r2SCAN+rVV10 run on tetragonal VSiSb (100) (P4/nmm), film 3.5 angstroms in thickness finished: largest spin moment on one atom = 1.916 μB